Computed values

formula & space group & case & functional & remark & result \\
\hline
orthorhombic BaSrMgP2 & Cmc2_1 & electrons & r2SCAN + SOC & - & maximum PF/τ at room temperature 7.6 ×10¹⁰ W/(m K² s); maximum PF/τ at 600 K 24 ×10¹⁰ W/(m K² s); maximum PF/τ at 900 K 42 ×10¹⁰ W/(m K² s) \\
tetragonal BaTe3 & P-42_1m & - & r2SCAN + SOC & The undoped crystal's own electrons and holes change the coefficient by 10 μV/K or more up to 10¹⁹ per cm³ at 900 K, and the second set's often at heavier doping and lower temperature too. Those values hang on the gap, and on giving electrons and holes the same relaxation time. r2SCAN usually makes a gap too narrow. HSE06 gives these bands a gap of 1.38 eV & undoped Seebeck coefficient α at 600 K (scattering rate ∝ DOS) -780 μV/K; undoped Seebeck coefficient α at 900 K (scattering rate ∝ DOS) -519 μV/K \\
cubic Ti4C3N & Pm-3m & - & DFT-r2SCAN & - & mean linear CTE at room temperature 6.4 ppm/°C; mean coefficient of linear thermal expansion from 300 to 1000 K 8.1 ppm/°C; mean linear CTE at room temperature (full QHA) 6.6 ppm/°C; mode-averaged Grüneisen parameter ⟨γ⟩ at room temperature 1.79; thermal pressure coefficient at room temperature 5.1 MPa/K; zero-point volume expansion 0.78 % of volume \\
cubic Li10B14O25Cl2 & F23 & - & DFT-r2SCAN & - & elastic stiffness C11 200 GPa; elastic stiffness C12 60.4 GPa; elastic stiffness C44 89.4 GPa \\